According to r2SCAN, SrCa12Bi4Se2Br10 in I4/mmm has a computed band gap of 1.70 eV. According to HSE06, SrPdO3 in Pnma has a computed band gap of 2.50 eV. At the r2SCAN level, K2LiAg3Sb2S8 in P-4 shows a shear modulus of 12 GPa and a Young's modulus of 32 GPa. At the r2SCAN level, Ni2FeGa in P4/mmm shows a formation energy of -0.21 eV/atom. At the r2SCAN level, a (0001)-oriented Ti4Au8N3 surface in P-3m1 shows a surface energy of 0.90 J/m2. At the r2SCAN+U level, Mg3Mn3V4O16 in R32 shows a shear modulus of 57 GPa and a Young's modulus of 145 GPa. At the r2SCAN+rVV10 level, Nb14C6NTe7Se7 in P321 shows a barrier to sliding of 0.09 meV/Å² and a barrier to sliding, at the harder gap if there are two of 0.31 meV/Å². At the r2SCAN level, W16O47(O2) in P1 shows a formation energy of -2.25 eV/atom. At the r2SCAN level, a (121)-oriented Cu2AuZn3 surface in Immm shows a work function of 4.54 eV. At the HSE06 level, CuAlGe2P4 in Pc shows a computed least direct gap of 1.68 eV and a computed band gap with spin-orbit coupling of 1.35 eV. At the r2SCAN+rVV10 level, Li3Rh4AgCd4Sn4 in P-43m shows a density of 8.91 g/cm³, an energy above competing phases of 59 meV/atom, a cohesive energy of 3.49 eV/atom and a states at Fermi level of 0.48 per eV per atom. According to DD-r2SCANH with spin-orbit coupling, Ac3AlSe6 in Cmc21 has an excess of the least direct gap over the band gap by DD-r2SCANH of 0.00 eV.